crystal & space group & system & functional & remark & result \\
\hline
Pb2CdTe3 & Immm & (001) surface, 19.9 Å film & r2SCAN & - & electron affinity 4.2 eV \\
SrTeO$_4$ & P2/c & - & BEEF-vdW & - & orientationally averaged effective hole mass (harmonic average) 2.776 mₑ; modulus of rigidity (Hill average) 28.61 GPa; isotropic Young's modulus in the Voigt–Reuss–Hill (VRH) scheme 76.59 GPa; ν$_H$ 0.338; polycrystalline P-wave velocity 4.820 km s⁻¹ \\
rubidium magnesium antimonide (RbMg$_4$Sb$_3$) & R$\bar{3}$m & bismuth incorporated on the magnesium sublattice (4-fold site), 1 in every 16 substituted & LDA & doubtful & total spin moment per cell 0.323 μ_B; largest local magnetic moment (spin contribution) 0.074 μ_B \\
indium gallium aluminum arsenide (In$_2$GaAl$_2$As$_5$) & C2 & (100) face, 13.9 Å slab & HSE06 & - & calculated energy band gap 1.6 eV \\
ZrVRh$_6$ intermetallic & P4/mmm & molybdenum incorporated on the vanadium sublattice, 1 in every 4 substituted & PBEsol & - & ΔE$_{sub}$ 0.4 eV \\
PdLi$_2$I$_6$ & - & ultrathin sheet & r²SCAN+rVV10 & - & IP 6.5 eV \\
lanthanum platinum germanide (La$_3$Pt$_2$Ge$_4$) & C2/m & - & optB88-vdW & - & density of states N(E) averaged over approximately E$_F$ ± 0.4 eV 0.519 states/eV per atom \\
indium selenide (In$_3$Se) & R$\bar{3}$m & sulfur incorporated on the selenium sublattice, 1 in every 7 substituted & r²SCAN-L & - & density of states N(E) averaged over approximately E$_F$ ± 0.4 eV 0.383 states/eV per atom \\
TlHBr$_2$ & I4/mcm & - & TASK & - & CBM effective mass 0.40 mₑ \\
In2SbSe & P4/mmm & (110) surface, 14.8 Å film & r2SCAN & - & mean distance to the closest neighbouring atom 2.892 Å; z$_{max}$ − z$_{min}$ of the slab's atomic positions 12.46 Å; shortest interatomic distance 2.798 Å \\
NbMnAu$_2$ intermetallic & P4/mmm & neutral gold vacancy, relative to the pure elements, supercell of 32 atoms & HSE06 & doubtful: it includes the strain energy of another functional's geometry & formation enthalpy 1.4 eV \\
CrAl intermetallic & Pnma & neutral chromium vacancy (next to 8 Al and 6 Cr), supercell size: 32 atoms, chemical potential limit: Al-rich & PBEsol & doubtful & formation enthalpy 0.9 eV \\
MoPt$_5$ intermetallic & Cmmm & (010) face, 5.9 Å slab & r2SCAN & - & density of states N(E) averaged over approximately E$_F$ ± 0.2 eV 1.359 states/eV per atom \\
rhodium fluoride (RhF$_3$) & Fd$\bar{3}$m & oxygen incorporated on the fluorine sublattice, 4.17% O doping & HSE06 & - & lattice parameter a 10.28 Å; ⟨d⟩ from the doped site to its 2 NNs 1.865 Å; relative change in mean atomic volume -0.438 % \\
cesium zinc sulfide (Cs$_2$Zn$_3$S$_4$) & Ibam & - & HSE06 & - & calculated maximum bandgap in the neighbourhood of the Fermi energy 3.909 eV; calculated gap between the highest occupied and lowest unoccupied levels 3.909 eV \\
CuNiCo$_6$Al$_4$ intermetallic & I4/mmm & - & r2SCAN & doubtful & formation energy -0.2 eV/atom \\